First-principles data

Compound & Method & Remark & E_segr vs the same defect in bulk Al3Sc (<0 = bound) [eV] \\
\hline
diffusion of the pair of substitutional Mo and a vacancy on Al sites along the Σ5 (310)[001] symmetric tilt grain boundary in L12 Al3Sc & r2SCAN & not checked against measurements & -2.63 \\